Computed values

Calculations on the reaction O-H* + Hf(NMe2)4 → O-Hf(NMe2)3* + HNMe2 (Hf(NMe2)4 = tetrakis(dimethylamido)hafnium) at a full inhibitor layer of dichlorodimethylsilane (bound by SiMe2Cl2 + H* → SiC2H6Cl* + HCl; 3.3 per nm²), less one molecule per cell, on non-crystalline HfO2 with 6.7 surface OH groups per square nanometer (1.19 nm² periodic slab, gas held at 10 Pa) with transition-state theory on rev-vdW-DF2//r2SCAN+rVV10 (remark: not checked against measurements; one patch of a glass that a learned potential made; the top may be a constrained point on the way into the layer; with estimated vibrations) yield a common logarithm of the net per-site reaction rate in s⁻¹ at 150 °C, competition from other reactions ignored of -6.2, a common logarithm of the net per-site reaction rate in s⁻¹ at 250 °C, competition from other reactions ignored of -6.3 and a common logarithm of the net per-site reaction rate in s⁻¹ at 350 °C, competition from other reactions ignored of -6.3.